Computed values

1. ZnAg2SiSe2Te2 [C2]: MVS theoretical smallest direct gap 1.455 eV
2. Pb4Sn2STe5 [P3m1]: DFT-PBEsol (remark: doubtful: the gap is so narrow that the bands may be inverted) hole mass (harmonic mean over directions) 0.075 m_e